Computed values

bond-breaking step N2H4* → NH2NH* + H* on bromine-precovered molybdenum (321), 6.3 Br nm⁻², in-plane cell area 1.11 nm² by r2SCAN+rVV10//rev-vdW-DF2 (remark: the same calculation in rev-vdW-DF2 missed its lab check on clean surfaces' barriers; the barrier may be too high, as the path starts above the reactants' lowest state; any barrier to entering the layer is left out) -> transition-state energy relative to the gas-phase reactant -0.99 eV
RuO4* dissociation to RuO3* + O* on CH3/Ru(0001) with 5.9 CH3 species/nm², in-plane cell area 1.02 nm² by rev-vdW-DF2 (remark: this method missed its lab check on clean surfaces' barriers; any barrier to entering the layer is left out) -> transition-state energy relative to the gas-phase reactant -3.69 eV
HCHO* dissociation to CH2* and O* on Ir(111) with 1.9 preadsorbed methylcyclopentadienyl groups per nm², in-plane cell area 1.61 nm² by optB88-vdW//rev-vdW-DF2 (remark: the same calculation in rev-vdW-DF2 missed its lab check on clean surfaces' barriers; any barrier to entering the layer is left out) -> transition-state energy relative to the gas-phase reactant -0.01 eV